DFT results

LDA predicts that YLaH6O6 (No. 174) (remark: doubtful: the cell and its end members may not have kept one structure) has an energy of mixing from YH3O3 and LaH3O3 in the P63/m structure of 12.73 meV/atom.